{"formula": "ordered BaTe0.5Se2.5", "sg": "Cm", "xc": "r²SCAN + SOC", "remark": "The undoped crystal's own electrons and holes change the coefficient by 10 μV/K or more up to 10¹⁸ per cm³ at 600 K and up to 10¹⁹ at 900 K, and the second set's often at heavier doping and lower temperature too. Those values, of which some even have their sign reversed, hang on the gap, and on giving electrons and holes the same relaxation time. r2SCAN usually makes a gap too narrow. HSE06 gives these bands a gap of 0.99 eV", "Seebeck coefficient S of the undoped material at 300 K [μV/K]": 28}